## gaseous SnH2(CO)⁻, doublet, in loosely held pieces, anion of: carbonyldihydridotin
ωB97X-D3(BJ) results
shortest Sn-H distance: 1.796 Å
Sn-C distance: 3.963 Å